First-principles data

Y3IrAl3SnGe (P3); HISS+SOC; D(E) averaged from about 0.4 eV below to about 0.4 eV above EF 0.215 states/eV per atom